Calculated properties

According to HSE06-D3//r²SCAN+rVV10, aniline adsorbed on amorphous Al2O3 with 7.2 F per nm² (molecularly adsorbed at 0.90 per nm²) (remark: not checked against measurements; one small patch, and a learned potential made the glass; the surface is metastable, as it has a lower form; a bond of the surface opens) has an adsorption energy (negative if bound) of -2.12 eV.
At the RPA+rSE@PBEsol//r²SCAN+rVV10 level, the AlCl₃ adsorption complex on an amorphous SiO₂ surface carrying Si-CH₃ groups (4.1 groups/nm²) (intact molecule, surface coverage 0.69 nm^-2) (remark: not checked against measurements; one small patch, and a learned potential made the glass; counts from the monomer, though the vapour can be largely dimers) shows an adsorption energy (negative if bound) of -1.25 eV.
According to RPBE-D3//r²SCAN+rVV10, acetylacetone (enol) adsorbed on Si(100)-(2×1), with one OH and one H on each dimer, and every OH on the same side of the row (molecularly adsorbed at 0.85 per nm²) (remark: not checked against measurements; at best metastable, as a reacted form is lower in r2SCAN+rVV10) has an adsorption energy (negative if bound) of -0.61 eV.
At the ωB97M-V//r²SCAN+rVV10 level, SF<sub>4</sub> on the hydroxylated (-111) facet of monoclinic-phase HfO<sub>2</sub> bearing both terminal (2.3 nm⁻²) and bridging (2.3 nm⁻²) OH (molecularly adsorbed at 0.76 per nm²) (remark: not checked against measurements; partly dissociated, with a bond stretched by over 18%; at best metastable, as a reacted form is lower in r2SCAN+rVV10) shows an adsorption energy (negative if bound) of -1.16 eV.